Ni3IrSi2 (P-3m1, No. 164), lattice parameters set to CoNi3Si2 values by DFT (PBE) → density of states within about 0.2 eV of the Fermi level 0.373 states/eV per atom
BAlNSb (Pmm2, No. 25) by LAK → density of states within about 0.2 eV of the Fermi level 0.234 states/eV per atom, mean Fermi velocity 7.362 10⁵ m/s